First-principles data

| crystal | symmetry | system | theory | remark | result |
|---|---|---|---|---|---|
| gaseous BiF5 | - | name: bismuth pentafluoride | r²SCAN-D4//ωB97X-D3(BJ) | not checked against measurements | adiabatic ionisation potential (AIP) 13.54 eV; vertical electron affinity (VEA) 3.65 eV; electron affinity E(optimized neutral) − E(optimized anion) 4.73 eV; vertical detachment energy (VDE) of the anion 5.20 eV |
| diamond cubic Si | Fd-3m | substitutional Pt next to O in an interstitial position (Pt_Si–O_i), charge +1, spin 1/2, about Cs symmetry, nucleus: Si with 4 Si at 2.35 to 2.36 Å, 5.84 Å from the atom with the most spin, mean of 2 alike | DD-PBE0 on HSE06 geometries | probably depends on the cell's size; the isotropic part lacks core polarization | isotropic hyperfine interaction with the ²⁹Si nucleus -7.94 MHz; b(²⁹Si) (A∥ = a + 2b) -3.10 MHz |
| amorphous In-Ga-Zn-O (In:Ga:Zn = 4:1:1) | - | In atom (bonded to 6 O; 3.74 Å from the defect) at interstitial H (charge -1; as a hydroxyl; nearest metals Ga at 2.5 Å, In at 2.6 Å, In at 2.7 Å, Ga at 2.8 Å and In at 3.1 Å) | r²SCAN | not checked against measurements; a learned potential made the glass; metals trap two of the electrons, and in HSE06 such forms are almost never as stable as charge +1; includes a lasting rearrangement of the glass; without the cell's charged background, about 0.2 eV higher per unit of positive charge; with the core hole its sign may differ | initial-state In 1s core-level binding energy shift relative to the In average in the defect-free film 0.13 eV; change in the atom's initial-state In 1s binding energy on introducing the defect 0.16 eV |
| gaseous SnFCl | - | name: chlorofluorotin | ωB97M-V//ωB97X-D3(BJ) | not checked against measurements | vertical ionization energy 10.63 eV; adiabatic ionisation potential (AIP) 10.42 eV; vertical electron affinity (VEA) 1.14 eV; electron affinity E(optimized neutral) − E(optimized anion) 1.35 eV; vertical detachment energy (VDE) of the anion 1.49 eV |
| V_O near the a-ZrO2/a-Al2O3 interface | - | 0.1 Å into the amorphous Al2O3 from interface 1, at a site bonded to 1 Al + 2 Zr, Fermi level at the VBM of amorphous ZrO2, against O2 molecules | HSE | one site in one model; the defect moves or rebonds away from this site; a lower structure may be missing; not checked against measurements | formation energy of the defect with charge q = +2 -3.42 eV |
| adlayer of C6H6 on the Al-terminated (110) surface of Al3Ti | - | 1.87 nm² cell | rev-vdW-DF2 | - | work function at a coverage of 0.5 per nm² 4.08 eV; average Bader charge per adsorbate at a coverage of 0.5 nm⁻² -0.04 e; work function at a coverage of 1.1 per nm² 3.95 eV; average Bader charge per adsorbate at a coverage of 1.1 nm⁻² -0.05 e; work function at a coverage of 1.6 per nm² 3.87 eV; average Bader charge per adsorbate at a coverage of 1.6 nm⁻² -0.05 e |
| electron-impact fragmentation of C2F5Br gas into the cation CF3CFBr⁺ and the atomic anion F⁻ | - | parent molecule: bromopentafluoroethane | PBE0-D3(BJ)//ωB97X-D3(BJ) | not checked against measurements | thermochemical threshold E_th(0 K) 10.41 eV |
| unsaturated Ga bond with As_2O back-bonds near the interface of Al2O3 on cation-terminated In0.5Ga0.5As(001) | - | 0.5 Å into the In0.5Ga0.5As from interface 1, the upper cation-terminated (001) face of In0.5Ga0.5As against Al2O3, total charge +1, reaction: Ga-H + H on an anion → bare Ga + H2 | HSE06 + transition-state theory with a kT/h prefactor | one path at one site in one model; not checked against measurements | base-10 logarithm of the zero-point-corrected forward rate in s⁻¹ at 125 °C 4.3; base-10 logarithm of the zero-point-corrected forward rate in s⁻¹ at 400 °C 8.0; zero-point-corrected log10 of the reverse reaction rate in s⁻¹ at 125 °C 9.8; zero-point-corrected log10 of the reverse reaction rate in s⁻¹ at 400 °C 11.3 |
| nickel adatom on copper (111) | - | - | transition-state theory on PBEsol with r²SCAN+rVV10's prefactor | the same calculation in r2SCAN+rVV10 missed its lab check on barriers; only a scale, as the barrier is under 3 kT | adatom hop rate per path along the easy diffusion direction at 25 °C 3.1e+11 s⁻¹; adatom hop rate per path along the easy diffusion direction at 100 °C 4.5e+11 s⁻¹; adatom hop rate per path along the easy diffusion direction at 250 °C 7.1e+11 s⁻¹; adatom hop rate per path along the easy diffusion direction at 400 °C 9.1e+11 s⁻¹ |
| wurtzite GaN | - | Ga-site Au (Au_Ga) | G₀W₀@r²SCAN + r²SCAN relaxation energies | spin-orbit coupling matters here, and is left out; less sure for a partly filled d or f shell; the host's gap may be too narrow; not converged with the cell's size; not checked against measurements | trap level E_t − E_v (−1/−2) 2.37 eV |
| wurtzite CdS | P6_3mc | H in an interstitial position (H_i) | HSE | a charge may not be stable; a further charge may be stable | highest stable charge q 1 e; lowest stable charge state -1 e |
| 4H-CSi | - | Si-site Mn (Mn_Si), 4H polytype, charge 0, spin 3/2, on the hexagonal site of Si, about C3v symmetry, nucleus: Si with 4 C at 1.88 to 1.89 Å, 3.09 Å from the atom with the most spin, mean of 6 alike | PBEsol on HSE06 geometries | may be spin-contaminated | Voronoi atomic spin population ρ 0.013 electrons |